La2Cu2O5 (Pbam), Na substituting for La, 1 in 8
functional: DFT (r2SCAN)
lattice constant a: 5.450 Å
lattice constant b: 10.50 Å
lattice constant c: 3.852 Å
mean distance from the doped site to its 10 nearest neighbours: 2.768 Å
change in volume per atom: -0.884 %

orthorhombic Mg5MnPt6 (Immm), neutral Va_Pt defect (next to 6 Mg, 2 Mn and 4 Pt), 24-atom cell
functional: PBEsol+DMFT
largest lasting moment of a d shell in the paramagnet: 3.970 μB
largest instantaneous moment of a d shell: 4.056 μB